Calculated properties

formula	case	theory	remark	result
reaction Rh(EtCp)(chd)* → Rh(cyclo[C(CHCH3)CHCHCHCH])(chd)* + H* on Rh(211) precovered with 1.1 (EtCp) per nm²	1.78 nm² cell, chd: 1,3-cyclohexadiene	harmonic transition-state theory on r2SCAN+rVV10//rev-vdW-DF2	the same calculation in rev-vdW-DF2 missed its lab check on clean surfaces' barriers; an adsorbate's ring lies on the surface, and has nearly left its metal; DFT didn't follow the whole path; the slab's lower magnetic state isn't used; may be too fast, as any rise to the separated fragments isn't counted	log10 of the forward rate constant in s⁻¹ (200 °C) 7.8; log10 of the forward rate constant in s⁻¹ (300 °C) 8.8; log10 of the forward rate constant in s⁻¹ (400 °C) 9.5
reaction Al(CH3)3I* + Cu* → Al(CH3)2I* + Cu(CH3)* on Al/Cu-terminated η2-CuAl(001) (axes b < c < a)	-	harmonic transition-state theory on r2SCAN+rVV10//rev-vdW-DF2	the same calculation in rev-vdW-DF2 missed its lab check on barriers; the barrier may be too low, as DFT didn't follow the whole path	log10 of the forward rate constant in s⁻¹ (200 °C, per site at unit coverages) 10.5; log10 of the forward rate constant in s⁻¹ (300 °C, per site at unit coverages) 11.0; log10 of the forward rate constant in s⁻¹ (400 °C, per site at unit coverages) 11.3; log10 of the backward rate constant in s⁻¹ (300 °C, per site at unit coverages) 2.0
SiHCl2* → SiCl2* + H* on Si-terminated HfSi(210) (b < c < a)	-	harmonic transition-state theory on rev-vdW-DF2	this method missed its lab check on barriers	log10 of the forward rate constant in s⁻¹ (200 °C) 7.2; log10 of the forward rate constant in s⁻¹ (300 °C) 8.3; log10 of the forward rate constant in s⁻¹ (400 °C) 9.0; log10 of the backward rate constant in s⁻¹ (300 °C, per site at unit coverages) 9.4
the reaction Ru(C6H6)(chd)* → Ru(cyclo[CH2CHCHCHCHCH])(C6H6)* + H* on Ru(10-11)	chd: 1,3-cyclohexadiene	harmonic transition-state theory on RPBE//rev-vdW-DF2	-	log10 of the forward rate constant in s⁻¹ (200 °C) 3.8; log10 of the forward rate constant in s⁻¹ (300 °C) 5.4; log10 of the forward rate constant in s⁻¹ (400 °C) 6.6; log10 of the reaction probability per collision from the gas (300 °C) -11.6
reaction Ir(cod)* + O* → Ir(cyclo[CH2CH2CHCHCH2CHCHCH])* + OH* on Ir(100)	cod: 1,5-cyclooctadiene	harmonic transition-state theory on r2SCAN+rVV10//rev-vdW-DF2	the same calculation in rev-vdW-DF2 missed its lab check on barriers	log10 of the forward rate constant in s⁻¹ (200 °C, per site at unit coverages) 2.7; log10 of the forward rate constant in s⁻¹ (300 °C, per site at unit coverages) 4.5; log10 of the forward rate constant in s⁻¹ (400 °C, per site at unit coverages) 5.8; log10 of the backward rate constant in s⁻¹ (300 °C, per site at unit coverages) 2.8
reaction Al(N(CH3)2)(hfac)* → Al(hfac)* + N(CH3)2* on Al/Cu-terminated θ-CuAl2(101)	hfac: hexafluoroacetylacetonate	harmonic transition-state theory on r2SCAN+rVV10//rev-vdW-DF2	the same calculation in rev-vdW-DF2 missed its lab check on barriers	log10 of the forward rate constant in s⁻¹ (200 °C) 2.4; log10 of the forward rate constant in s⁻¹ (300 °C) 4.4; log10 of the forward rate constant in s⁻¹ (400 °C) 5.8; log10 of the backward rate constant in s⁻¹ (300 °C, per site at unit coverages) 8.6
H atom transfer from adsorbed AlH2Cl to the Al-terminated NiAl(100) surface, leaving AlHCl*	-	harmonic transition-state theory on r2SCAN+rVV10//rev-vdW-DF2	the same calculation in rev-vdW-DF2 missed its lab check on barriers	log10 of the forward rate constant in s⁻¹ (200 °C) 8.4; log10 of the forward rate constant in s⁻¹ (300 °C) 9.3; log10 of the forward rate constant in s⁻¹ (400 °C) 9.9; log10 of the backward rate constant in s⁻¹ (300 °C, per site at unit coverages) 7.7; log10 of the reaction probability per collision from the gas (300 °C) 0.0
dissociation of adsorbed Ni(PF3)4 into adsorbed Ni(PF3)3 and PF3 on the Ni/Si-terminated NiSi(111) surface bearing 5.2 Cl atoms per nm²	1.54 nm² surface supercell	harmonic transition-state theory on r2SCAN+rVV10//rev-vdW-DF2	the same calculation in rev-vdW-DF2 missed its lab check on clean surfaces' barriers; the barrier may be too high, as the path starts above the reactants' lowest state; the layer rearranges into a higher form than its reference, and a lower one may exist; the search may have missed a lower arrangement of the layer; may be too fast, as any rise to the separated fragments isn't counted	log10 of the forward rate constant in s⁻¹ (200 °C) -5.7; log10 of the forward rate constant in s⁻¹ (300 °C) -2.2; log10 of the forward rate constant in s⁻¹ (400 °C) 0.3; log10 of the reaction probability per collision from the gas (300 °C, if the layer doesn't block it) -14.3
the reaction Nb(CH3)3Cl2* → Nb(CH3)2Cl2* + CH3* on Si-terminated NbSi2(10-12) precovered with 5.2 I per nm²	1.53 nm² cell	harmonic transition-state theory on optB88-vdW//rev-vdW-DF2	the same calculation in rev-vdW-DF2 missed its lab check on clean surfaces' barriers; the layer rearranges into a higher form than its reference, and a lower one may exist; may be too fast, as any rise to the separated fragments isn't counted	log10 of the forward rate constant in s⁻¹ (200 °C) -18.5; log10 of the forward rate constant in s⁻¹ (300 °C) -13.9; log10 of the forward rate constant in s⁻¹ (400 °C) -10.6; log10 of the reaction probability per collision from the gas (300 °C, if the layer doesn't block it) -23.7
N(CH3)3 release from AlH3(N(CH3)3)* on Mo(110) precovered with 8.0 Cl per nm², leaving AlH3* and N(CH3)3*	1.12 nm² surface supercell	harmonic transition-state theory on rev-vdW-DF2	this method missed its lab check on clean surfaces' barriers; the layer rearranges into a higher form than its reference, and a lower one may exist; it may split as it lands; the barrier may be too high, as the path starts above the reactants' lowest state; only an estimate, as no saddle converged; may be too fast, as any rise to the separated fragments isn't counted	log10 of the forward rate constant in s⁻¹ (200 °C) -6.8; log10 of the forward rate constant in s⁻¹ (300 °C) -3.1; log10 of the forward rate constant in s⁻¹ (400 °C) -0.4
elementary step SiCl* → Cl* + Si* on the (110) surface of CoSi2 terminated by both Co and Si	-	harmonic transition-state theory on r2SCAN+rVV10//rev-vdW-DF2	the same calculation in rev-vdW-DF2 missed its lab check on barriers	log10 of the forward rate constant in s⁻¹ (200 °C) -0.3; log10 of the forward rate constant in s⁻¹ (300 °C) 2.0; log10 of the forward rate constant in s⁻¹ (400 °C) 3.6; log10 of the backward rate constant in s⁻¹ (300 °C, per site at unit coverages) 6.4
reaction Ru(Me-amd)2(CO)2* → Ru(Me-amd)(CO)2* + Me-amd* on Al-terminated RuAl(100) precovered with 14.9 Al per nm²	1.61 nm² cell, Me-amd: N,N'-dimethylacetamidinate	harmonic transition-state theory on rev-vdW-DF2	this method missed its lab check on clean surfaces' barriers; the surface itself rearranges; the layer is metastable; DFT didn't follow the whole path; may be too fast, as any rise to the separated fragments isn't counted	log10 of the forward rate constant in s⁻¹ (200 °C) 5.7; log10 of the forward rate constant in s⁻¹ (300 °C) 6.7; log10 of the forward rate constant in s⁻¹ (400 °C) 7.5; log10 of the reaction probability per collision from the gas (300 °C) 0.0
elementary step Al(CH3)F* + * → AlF* + CH3* on Pt(111)	-	harmonic transition-state theory on RPBE//rev-vdW-DF2	a bond is so stretched that an adsorbate may be little more than its pieces	log10 of the forward rate constant in s⁻¹ (200 °C) 12.6; log10 of the forward rate constant in s⁻¹ (300 °C) 12.5; log10 of the forward rate constant in s⁻¹ (400 °C) 12.5